Computed values

Ca$_{2}$Ti$_{6}$O$_{11}$N$_{2}$ (space group Cm) was studied in r²SCAN, where its calculated lowest direct bandgap equals 2.34 eV.
Within r²SCAN, Mo$_{2}$Fe (space group I4/mcm) is found to have an ε$_{1}$ at 633 nm of 3.6 and an absorptive part ε$_{2}$ of the complex permittivity for 633 nm light of 36.
Fe2P2O7 (space group C2/m) was studied in r2SCAN+U, where its calculated band gap equals 3.1 eV.
Ba3Bi2O (space group Pbam) was studied in r2SCAN+rVV10, where its first-order pressure coefficient of the electronic gap equals 72.4 meV/GPa, its calculated band gap volume deformation potential equals -2.33 eV, its calculated volume deformation potential of the minimum direct band gap equals -1.86 eV and its inverse volume compressibility equals 32.2 GPa.
Within r2SCAN+U, KLi$_{2}$NpBr$_{6}$ (space group R3) is found to have a distance between the nearest lithium and bromine atoms of 2.67 angstrom, a distance between the nearest neptunium and bromine atoms of 2.92 angstrom and a distance between the nearest potassium and bromine atoms of 3.18 angstrom.
Within r²SCAN, SrSc$_{2}$Pt$_{2}$ (space group I4/mmm) is found to have a Sr-site V$_{zz}$ of 3.01 ×10²¹ V/m², a (V$_{xx}$ − V$_{yy}$)/V$_{zz}$ at the Sr site of 0.00, an unsigned quadrupole coupling constant (QCC) of Sr of 22.2 MHz, a highest Sr NQR frequency of 3.70 MHz, a Sc-site V$_{zz}$ of 2.48 ×10²¹ V/m² and a (V$_{xx}$ − V$_{yy}$)/V$_{zz}$ at the Sc site of 0.00.
Within r²SCAN, TiTa$_{14}$Nb (space group Cmmm) is found to have an E$_{form}$ of 0.0 eV per atom.
Bi6MnSe10 (space group R-3m) was studied in HSE, where its calculated lowest direct bandgap equals 0.88 eV.
Within r²SCAN, Gd$_{2}$Nb$_{3}$Ge$_{4}$ (space group Pnma) is found to have a minimum Ge–Ge interatomic distance of 2.62 angstrom, a distance between the nearest niobium and germanium atoms of 2.63 angstrom and a distance between the nearest gadolinium and germanium atoms of 2.87 angstrom.
low-cristobalite AlPO$_{4}$ was studied in r²SCAN, where its bulk modulus B$_{0}$ equals 12 GPa. When AlPO4 (berlinite, P3121) is measured, the bulk modulus is 29.3 GPa (single crystal, 298 K, adiabatic).
Nb$_{12}$InSn$_{3}$ (space group Pmmm) was studied in r²SCAN, where its number of electrons in occupied 4d states per Nb atom equals 4.3, its centroid of the occupied Nb 4d PDOS (E$_{F}$ = 0) equals -1.74 eV, its number of electrons in occupied 5s states per In atom equals 1.0, its centroid of the occupied In 5s PDOS (E$_{F}$ = 0) equals -6.48 eV, its number of electrons in occupied 5p states per In atom equals 2.3 and its centroid of the occupied In 5p PDOS (E$_{F}$ = 0) equals -2.47 eV.
Within r2SCAN+rVV10, SnSbAs (space group Imm2) is found to have a resistivity–mean free path product along the worst axis of 93.8 ×10⁻¹⁶ Ω m².